First-principles data

Calculations on a single Co adatom on monolayer h-BN under 3% of biaxial tension with r2SCAN+rVV10 yield a shortest distance to an B atom at the transition state of the lowest-barrier hop of 2.11 angstrom, a Δz from the clean surface's topmost atom, at the saddle point of the hop with the lowest activation energy of 2.08 angstrom, a Bader charge at the transition state of the lowest-barrier hop of 0.12 e and an adatom local spin magnetic moment, magnitude, by Hirshfeld analysis at the saddle of the minimum-barrier hop of 2.82 μ_B.